Calculated properties

According to DD-RSH-CAM, phosphorus substituting for oxygen in α-BeO (remark: the host's gap may be too wide; this method missed its lab check) has a (−/0) thermodynamic transition level above the valence band edge of 5.75 eV and a (−/0) thermodynamic transition level below the conduction band edge of 5.93 eV.

According to r2SCAN with HSE06 band edges, a silver interstitial in A-La$_{2}$O$_{3}$ (remark: a lower state may be missing; less sure for a partly filled d or f shell; r2SCAN misplaces the host's 4f levels; the host's gap may be too narrow) has a (2+/3+) thermodynamic transition level above the valence band edge of 0.79 eV, a (2+/3+) thermodynamic transition level below the conduction band edge of 4.50 eV, a (+/2+) thermodynamic transition level above the valence band edge of 1.03 eV, a (+/2+) thermodynamic transition level below the conduction band edge of 4.25 eV, a (−/+) thermodynamic transition level above the valence band edge of 4.01 eV and a (−/+) thermodynamic transition level below the conduction band edge of 1.28 eV.

According to r2SCAN+rVV10+SOC, intralayer W_i in freestanding 1L-WS$_{2}$ (2H, biaxial strain ε = −2%) (remark: the same atoms are lower as another defect; such values missed their lab check) has a (0/+) thermodynamic transition level above the valence band edge of -0.02 eV, a (0/+) thermodynamic transition level below the conduction band edge of 1.79 eV, a vacuum-referenced (+1/0) charge transition level of -5.68 eV, a (−/0) thermodynamic transition level above the valence band edge of 2.08 eV, a (−/0) thermodynamic transition level below the conduction band edge of -0.32 eV and a vacuum-referenced (0/-1) charge transition level of -3.58 eV.

According to r2SCAN with HSE06 band edges, an iron interstitial in beta-Ga$_{2}$O$_{3}$ (space group C2/m, #12) (remark: a lower state may be missing; less sure for a partly filled d or f shell; the host's gap may be too narrow) has a (+/2+) thermodynamic transition level above the valence band edge of 3.11 eV and a (+/2+) thermodynamic transition level below the conduction band edge of 1.08 eV.

According to DD-RSH-CAM, a ruthenium interstitial in bixbyite In$_{2}$O$_{3}$ (space group Ia-3, #206) (remark: a lower state may be missing; less sure for a partly filled d or f shell; the host's gap may be too wide; this method missed its lab check) has a (3+/4+) thermodynamic transition level above the valence band edge of 1.58 eV, a (3+/4+) thermodynamic transition level below the conduction band edge of 2.09 eV, a (2+/3+) thermodynamic transition level above the valence band edge of 2.31 eV and a (2+/3+) thermodynamic transition level below the conduction band edge of 1.36 eV.

At the DD-RSH-CAM level, Hf on Si's site in zinc-blende GeSi (space group F-43m) (remark: spin-orbit coupling matters here, and is left out; less sure for a partly filled d or f shell) shows a (0/+) thermodynamic transition level above the valence band edge of 0.10 eV and a (0/+) thermodynamic transition level below the conduction band edge of 0.91 eV.

At the DD-r2SCAN level, N on O's site next to a vacancy of O in MgO (space group Fm-3m) (in its lowest form at each charge) (remark: not checked against measurements) shows a (−/0) thermodynamic transition level above the valence band edge of 5.60 eV, a pressure derivative of the (0/-1) level position above the valence-band maximum of 8 meV/GPa and a ∂(E$_{CBM}$ − ε(0/-1))/∂P of 57 meV/GPa.

At the HSE06 level, F on Te's site in rhombohedral Bi2Te3 (space group R-3m) (on the 3a site with 6 Bi neighbours at a mean 3.27 Å) (remark: spin-orbit coupling matters here, and is left out; this method missed its lab check) shows a (−/+) thermodynamic transition level above the valence band edge of 0.72 eV and a (−/+) thermodynamic transition level below the conduction band edge of 0.12 eV.

According to HSE06, chromium substituting for gallium in GaAs (remark: spin-orbit coupling matters here, and is left out; less sure for a partly filled d or f shell; a charge may not be stable; this method missed its lab check) has a (0/+) thermodynamic transition level above the valence band edge of 0.08 eV and a (0/+) thermodynamic transition level below the conduction band edge of 1.27 eV. Experiment gives GaAs (F-43m) a defect level above the valence band of 0.4 eV (for Cr, donor, substitutional, absorption photoionization).

At the DD-RSH-CAM level, hydrogen substituting for oxygen in LiNbO3-type LiTaO$_{3}$ (remark: this method missed its lab check) shows a (0/+) thermodynamic transition level above the valence band edge of 5.72 eV and a (0/+) thermodynamic transition level below the conduction band edge of 0.90 eV.

At the r2SCAN with HSE06 band edges level, Nb on Ge's site in GeSi3 (space group P-4m2) (an ordered alloy) (remark: less sure for a partly filled d or f shell; a charge may not be stable; this method missed its lab check) shows a (0/+) thermodynamic transition level above the valence band edge of 0.32 eV, a (0/+) thermodynamic transition level below the conduction band edge of 0.61 eV, a (−/0) thermodynamic transition level above the valence band edge of 0.52 eV and a (−/0) thermodynamic transition level below the conduction band edge of 0.40 eV.

According to r2SCAN, Ru on Ge's site in diamond-cubic Ge (space group Fd-3m) (in its lowest form at each charge) (remark: one charge would lose its carrier to a band) has a (−/0) thermodynamic transition level above the valence band edge of 0.62 eV, a pressure derivative of the (0/-1) level position above the valence-band maximum of 20 meV/GPa and a ∂(E$_{CBM}$ − ε(0/-1))/∂P of 26 meV/GPa.

At the r2SCAN with HSE06 band edges level, chromium substituting for yttrium in YAl$_{3}$N$_{4}$ (space group Cm, #8) (ordered phase of the alloy) (remark: less sure for a partly filled d or f shell; a charge may not be stable; an unsure finite-size correction; the carriers may be the host's own; the host's gap may be too narrow; this method missed its lab check) shows a (2+/3+) thermodynamic transition level above the valence band edge of 0.20 eV and a (2+/3+) thermodynamic transition level below the conduction band edge of 3.51 eV.

At the r2SCAN with HSE06 band edges level, Ce on Zn's site in wurtzite ZnO (space group P63mc) (remark: less sure for a partly filled d or f shell; the host's gap may be too narrow; not checked against measurements) shows a (+/2+) thermodynamic transition level above the valence band edge of 1.66 eV and a (+/2+) thermodynamic transition level below the conduction band edge of 0.88 eV.

At the r2SCAN level, the vacancy–hydrogen complex (Vac$_{\mathrm{Si}}$–H$_{\mathrm{i}}$) in Si (most stable geometry for each charge state) shows a (0/+) thermodynamic transition level above the valence band edge of 0.06 eV, a pressure derivative of the (+1/0) level position above the valence-band maximum of -31 meV/GPa and a ∂(E$_{CBM}$ − ε(+1/0))/∂P of 13 meV/GPa.

According to G₀W₀@r2SCAN + r2SCAN relaxation energies, interstitial Fe in Si2ON2 (space group Cmc21) (remark: a lower state may be missing; less sure for a partly filled d or f shell; an unsure finite-size correction; the host's gap may be too narrow; not converged with the cell's size; not checked against measurements) has a (3−/2−) thermodynamic transition level above the valence band edge of 6.67 eV.

At the HSE06 + a hydrogenic model with r2SCAN's band mass level, hydrogen substituting for nitrogen in Ta$_{3}$N$_{5}$ (space group Cmcm, #63) (8f position, CN = 3 (Ta), average neighbour distance 2.01 Å) shows a (+/2+) thermodynamic transition level above the valence band edge of 2.26 eV, a (+/2+) thermodynamic transition level below the conduction band edge of 0.01 eV, a (0/+) thermodynamic transition level above the valence band edge of 2.27 eV and a (0/+) thermodynamic transition level below the conduction band edge of 0.00 eV.

At the G₀W₀@r2SCAN + r2SCAN relaxation energies level, a ruthenium interstitial in GaN (remark: a lower state may be missing; less sure for a partly filled d or f shell; a charge may not be stable; the host's gap may be too narrow; not converged with the cell's size; not checked against measurements) shows a (−/0) thermodynamic transition level above the valence band edge of 3.44 eV.

According to r2SCAN with HSE06 band edges, vanadium substituting for calcium in cubic CaF$_{2}$ (remark: less sure for a partly filled d or f shell; a charge may not be stable; the host's gap may be too narrow; this method missed its lab check) has a (2−/−) thermodynamic transition level above the valence band edge of 9.36 eV and a (2−/−) thermodynamic transition level below the conduction band edge of 0.09 eV.

According to rev-vdW-DF2, Pt-site vacancy in a freestanding monolayer of the 1T polytype of PtSe$_{2}$ (remark: an unsure charge correction; such values missed their lab check) has a (2−/−) thermodynamic transition level above the valence band edge of 2.01 eV, a (2−/−) thermodynamic transition level below the conduction band edge of -0.71 eV and a vacuum-referenced (-1/-2) charge transition level of -3.85 eV.

According to HSE06, a vacancy of Zr in free-standing monolayer 1T-ZrS2 (remark: one charge is never the lowest in HSE06 (negative U); such values missed their lab check) has a (−/0) thermodynamic transition level above the valence band edge of 2.03 eV, a (−/0) thermodynamic transition level below the conduction band edge of 0.02 eV, a vacuum-referenced (0/-1) charge transition level of -5.08 eV, a (2−/−) thermodynamic transition level above the valence band edge of 1.25 eV, a (2−/−) thermodynamic transition level below the conduction band edge of 0.81 eV and a vacuum-referenced (-1/-2) charge transition level of -5.86 eV.

According to r2SCAN+rVV10 with HSE06 band edges, germanium substituting for sulfur in 2H-MoS$_{2}$ (space group P6$_{3}$/mmc, #194) has a (2−/−) thermodynamic transition level above the valence band edge of 1.00 eV and a (2−/−) thermodynamic transition level below the conduction band edge of 0.47 eV.

At the HSE06 level, P on Ti's site in Pb2ZrTiO6 (space group R3m) (remark: the host's gap is unsure; this method missed its lab check) shows a (−/+) thermodynamic transition level above the valence band edge of 2.73 eV and a (−/+) thermodynamic transition level below the conduction band edge of 1.20 eV.

According to PBEsol on r2SCAN geometries, an extra Ru atom in hydrogenated amorphous silicon carbide (SiC:H) with 42% H (mean over cells' lowest sites) (remark: not checked against measurements; the glass is a bond-switching model) has a (−/0) thermodynamic transition level above the valence band edge of 2.01 eV.

According to r2SCAN+rVV10, Ni-for-Mo substitution in a freestanding 2H-phase MoTe$_{2}$ monolayer (remark: such values missed their lab check) has a (−/0) thermodynamic transition level above the valence band edge of 0.77 eV, a (−/0) thermodynamic transition level below the conduction band edge of 0.41 eV, a vacuum-referenced (0/-1) charge transition level of -4.31 eV, a (2−/−) thermodynamic transition level above the valence band edge of 1.48 eV, a (2−/−) thermodynamic transition level below the conduction band edge of -0.31 eV and a vacuum-referenced (-1/-2) charge transition level of -3.59 eV.

According to DD-r2SCAN, sodium substituting for hafnium in monoclinic HfO$_{2}$ (spin magnetic moments of 1 and 0 μB in charge states 0 and -1, respectively, metastable in charge state 0) has a (−/0) thermodynamic transition level above the valence band edge of 1.56 eV and a (−/0) thermodynamic transition level below the conduction band edge of 5.02 eV.

According to HSE06, germanium substituting for cerium in ceria (CeO$_{2}$) (space group Fm-3m, #225) (remark: r2SCAN misplaces the host's 4f levels; the host's gap may be too narrow) has a (3+/4+) thermodynamic transition level above the valence band edge of 0.79 eV, a (3+/4+) thermodynamic transition level below the conduction band edge of 2.84 eV, a (2+/3+) thermodynamic transition level above the valence band edge of 1.20 eV, a (2+/3+) thermodynamic transition level below the conduction band edge of 2.43 eV, a (0/2+) thermodynamic transition level above the valence band edge of 1.46 eV and a (0/2+) thermodynamic transition level below the conduction band edge of 2.17 eV.

At the HSE06 level, Zr-site vacancy in a freestanding monolayer of the 1T polytype of ZrSe$_{2}$ (remark: one charge is never the lowest in HSE06 (negative U); such values missed their lab check) shows a (+/2+) thermodynamic transition level above the valence band edge of 0.17 eV, a (+/2+) thermodynamic transition level below the conduction band edge of 1.03 eV, a vacuum-referenced (+2/+1) charge transition level of -6.01 eV, a (0/+) thermodynamic transition level above the valence band edge of -0.22 eV, a (0/+) thermodynamic transition level below the conduction band edge of 1.43 eV and a vacuum-referenced (+1/0) charge transition level of -6.40 eV.

According to r2SCAN with HSE06 band edges, a ruthenium interstitial in AlN (remark: a lower state may be missing; less sure for a partly filled d or f shell; an unsure finite-size correction; the host's gap may be too narrow) has a (2+/3+) thermodynamic transition level above the valence band edge of 0.71 eV, a (2+/3+) thermodynamic transition level below the conduction band edge of 4.89 eV, a (+/2+) thermodynamic transition level above the valence band edge of 3.49 eV and a (+/2+) thermodynamic transition level below the conduction band edge of 2.11 eV.

According to HSE06, indium atom replacing gallium in a free-standing GaS monolayer (remark: the defect holds the carrier little better than the perfect sheet does; such values missed their lab check) has a (+/2+) thermodynamic transition level above the valence band edge of -0.72 eV, a (+/2+) thermodynamic transition level below the conduction band edge of 3.95 eV, a vacuum-referenced (+2/+1) charge transition level of -7.49 eV, a (0/+) thermodynamic transition level above the valence band edge of -0.29 eV, a (0/+) thermodynamic transition level below the conduction band edge of 3.53 eV and a vacuum-referenced (+1/0) charge transition level of -7.07 eV.

According to HSE06, substitutional O on the S site in freestanding 1T-HfS$_{2}$ monolayer (remark: the defect holds the carrier little better than the perfect sheet does; such values missed their lab check) has a (0/2+) thermodynamic transition level above the valence band edge of -0.38 eV, a (0/2+) thermodynamic transition level below the conduction band edge of 2.56 eV and a vacuum-referenced (+2/0) charge transition level of -7.44 eV.

According to r2SCAN with HSE06 band edges, molybdenum substituting for yttrium in rhombohedral YOF (space group R-3m, #166) (remark: less sure for a partly filled d or f shell; the host's gap may be too narrow) has a (−/0) thermodynamic transition level above the valence band edge of 4.93 eV, a (−/0) thermodynamic transition level below the conduction band edge of 1.71 eV, a (2−/−) thermodynamic transition level above the valence band edge of 5.41 eV and a (2−/−) thermodynamic transition level below the conduction band edge of 1.23 eV.